Simulation summary

superlattice of alternating rutile TiO<sub>2</sub> and SiO<sub>2</sub> layers in the (001) orientation, 5/1 cation-plane stacking, stress-free, C2/m symmetry, parent rutile axes (a ≤ b)
functional: PBEsol on r2SCAN+rVV10 geometries
remark: not checked against measurements
average titanium Born charge along a: 5.83 e
mean Ti BEC along b: 5.83 e
average Born effective charge of Ti along the c axis: 7.09 e
average silicon Born charge along a: 4.68 e
mean Si BEC along b: 4.68 e
average Born effective charge of Si along the c axis: 5.39 e

bare rutile TiO2(110), C atom (in C2H6N; bonded to 3 H and N; one of 2 alike) of the adsorbed product of the step Hf(NMe2)4 → Hf(NMe2)3* + NMe2*, coverage 0.87 per nm²
functional: PBEsol ΔSCF on r2SCAN+rVV10 geometries
remark: its lab check passed, but had no case like this; the product may have lower forms
C 1s binding energy (referenced to the vacuum level of the adsorbate-free surface, calibrated to one measured line): 291.15 eV

antipolar orthorhombic (Pbca) ZrO2 with Sc on 6.25% of the cation sites and compensating vacancies on 1.56% of the O sites, clamped to the polar phase's (001) plane at +1% biaxial strain, in its own lowest orientation, one quasi-random Zr30Sc2O63 cell
functional: DFT (LDA)
remark: not checked against measurements
energy above the polar Pca2_1 film: -14.2 meV per formula unit

amorphous phase of In-Ga-Zn-O with 2:3:1 cation stoichiometry, Ga atom (bonded to 5 O; 3.65 Å from the defect) at interstitial H (charge +1; as a hydroxyl; nearest metals Ga at 2.4 Å, Zn at 2.8 Å, In at 2.8 Å, In at 3.4 Å and In at 3.5 Å)
functional: DFT-r2SCAN
remark: such values missed their lab check; a learned potential made the glass
⁷¹Ga quadrupolar coupling constant C_Q: 18.0 MHz
quadrupole asymmetry parameter η: 0.76

a-In-Zn-O (In:Zn = 5:1) containing an H_i defect, averaged across samples, E<sub>F</sub> at the CBM, relative to half the H<sub>2</sub> energy
functional: DFT-r2SCAN
remark: a learned potential made the glass; not checked against measurements
minimum formation energy among the sites for charge +1: -1.74 eV
formation energy E<sub>f</sub> at the most favorable site for charge -1, with the -1 state restricted to the hydride: 1.09 eV

gas-phase ion-pair formation e⁻ + CF3CH=CHCF3 → CF3CHCH⁻ + CF3⁺ + e⁻, parent molecule: (E)-1,1,1,4,4,4-hexafluoro-2-butene
functional: PBE0-D3(BJ)//ωB97X-D3(BJ)
remark: not checked against measurements
thermochemical threshold at 0 K: 12.11 eV

α-Ge, substitutional Te atom, q = +2, n<sub>def</sub> = 1 × 10²⁰ cm⁻³, no scattering by free carriers
functional: r2SCAN + T-matrix and Boltzmann transport
remark: this method missed its lab check on dopants that give free carriers
phonon thermal conductivity at 300 K with the defect's mass mismatch but unchanged force constants: 51.2 W m-1 K-1
lattice thermal conductivity at 300 K with defect scattering from force-constant changes only: 50.0 W m-1 K-1

copper at the coincidence-lattice interface of ruthenium (0001) with the titanium-terminated (111) face of TiN, interfacial solute density of one atom per 1.01 nm², 16:13 surface cells in coincidence at 13.9°, TiN side strained by 0.3% and 0.3%
functional: DFT-r2SCAN
remark: this method missed its lab check; an idealized interface, with no sites tried inside the TiN; the conductor would break within itself first
change in ideal work of separation per segregant atom, Rice-Wang thermodynamic model, segregant on the Ru fracture surface (negative if embrittling): -0.21 eV
change in the Griffith work of interfacial separation due to the solute (solute on the Ru fracture surface): -0.03 J m-2